Formula, Symmetry, Functional, E_vac − E_F [eV]
Al5Re3Sm4(100) surface, #11, r2SCAN, 3.01